tetragonal Pt₇ZnSi₂ (I4/mmm) by r²SCAN -> free-carrier plasma energy without interband screening 3.99 eV, minimum unscreened plasma energy over polarizations 3.88 eV, energy of the lowest plasmon mode 19.81 eV, localized surface plasmon resonance quality factor −ε_1/ε_2 at 633 nm 0.20, solar absorptance of an opaque sample 36 %, visible light transmittance of a 10 nm film 19 %
monoclinic Sr₂Pd₂Bi (C2/c) by r2SCAN+rVV10 -> free-carrier plasma energy without interband screening 2.08 eV, minimum unscreened plasma energy over polarizations 1.70 eV, energy of the lowest plasmon mode 10.89 eV, solar absorptance of an opaque sample 52 %, visible light transmittance of a 10 nm film 36 %, bandwidth of hyperbolic dispersion 0.00 eV
monoclinic La₃Co₂In₃ (C2/m) by r²SCAN -> free-carrier plasma energy without interband screening 2.65 eV, minimum unscreened plasma energy over polarizations 2.07 eV, energy of the lowest plasmon mode 12.44 eV, solar absorptance of an opaque sample 45 %, visible light transmittance of a 10 nm film 23 %, bandwidth of hyperbolic dispersion 0.00 eV
Sr2Ni3ZnGe4 (P-4m2) by r²SCAN -> free-carrier plasma energy without interband screening 4.71 eV, minimum unscreened plasma energy over polarizations 3.63 eV, energy of the lowest plasmon mode 14.51 eV, localized surface plasmon resonance quality factor −ε_1/ε_2 at 633 nm 0.52, solar absorptance of an opaque sample 40 %, visible light transmittance of a 10 nm film 44 %